Cu1 O8 Pd4 [R3m, #160]
functional: DFT (LDA)
remark: doubtful: it includes the strain energy of another functional's geometry
mixing enthalpy with respect to F-43m Cu5O8 and F-43m Pd5O8: -3.578 meV/atom